Calculations on LaCoAs [I4_1md] with hybrid DFT (HSE06) yield a frequency of the lowest Γ-point optical mode (negative values denote imaginary frequencies) of 88.12 cm-1.

Calculations on AgTlTe [P4/nmm] with DFT (PBEsol) yield a ΔE (vs. Pnma phase) of 14.79 meV per atom.

Calculations on NiSc2S4 [C2/m] with optB86b-vdW (remark: not the ground state) yield a net magnetization of 0.00 μ_B/atom.

With hybrid DFT (HSE06), we obtain for Ag2In2SnSb [P-4m2] an enthalpy of formation of 0.03 eV per atom.

Calculations on ZrTa3Zn2 [Fmm2] with PET-OMat-S (machine-learned potential) yield a frequency of the lowest Γ-point optical mode (negative values denote imaginary frequencies) of 59.21 cm-1.

Calculations on MnRu4Ga3 [R-3m] with PET-OMat-S (machine-learned potential) (remark: not the ground state; without LO-TO splitting) yield a highest phonon wavenumber at q = 0 (without LO–TO splitting) of 230 cm-1.

Calculations on CaInGeH [P3m1] with PET-MAD-S 1.6 (machine-learned potential) (remark: without LO-TO splitting) yield a highest phonon wavenumber at q = 0 (without LO–TO splitting) of 1173 cm-1.

With DFT (PBEsol), we obtain for BSi2P [I-42d] (remark: doubtful: the gap is so narrow that the bands may be inverted) an electron effective mass of 0.29 m_e.

Calculations on Li2CdSiSe4 [I-4] with vdW-DF-cx yield a cell volume per atom of 24.3 Å³ per atom.

Calculations on CaPdNiP2 [I-4m2] (uniaxially strained by +3.6% along [001]) with PET-OMat-S (machine-learned potential) yield a strain energy per atom of 8.661 meV per atom and an applied uniaxial stress (σ > 0 for tension) of 4.891 GPa.

With hybrid DFT (HSE06), we obtain for LuScB2O6 [R-3] (under uniaxial strain of +1% in the [0001] direction, other dimensions fixed) a theoretical band-gap energy of 6.54 eV.

With Stillinger-Weber (force field), we obtain for zinc-blende HgSe [F-43m] (-1% biaxial strain in the (110) plane) a strain energy per atom of 1.426 meV per atom and an average in-plane stress (tensile positive) of -0.814 GPa.

Calculations on Na2HgTe [Fm-3m] with rMS-RPBEl yield a mh* (harmonic average over directions) of 0.315 m_e.

Calculations on barium oxide [F-43m] with r2SCAN+D3(BJ)-ATM yield a static εr of 9.1. In the lab, BaO (Fm-3m) shows a static permittivity of 34 (298 K).

With SCAN, we obtain for ScGa2AlN4 [R-3m] (lattice fixed to that of ScIn2AlN4) a theoretical band-gap energy of 1.65 eV.

With DFT (PBEsol), we obtain for LiSrP [P4/nmm] an elastic Debye temperature θD of 380.2 K.